Q: What does PBEsol on HSE06 geometries give for an Al(Si)-Vac(Si) pair in diamond cubic Si (charge -2, spin 1/2, about C2h symmetry, nucleus: Si with 4 Si at 2.36 to 2.39 Å, 4.02 Å from the atom with the most spin, mean of 4 alike) (remark: the isotropic part lacks core polarization)?
A: The A_iso(²⁹Si) is -5.13 MHz and the axial spin-dipolar term b of the ²⁹Si A-tensor (A∥ = a_iso + 2b) is -1.12 MHz.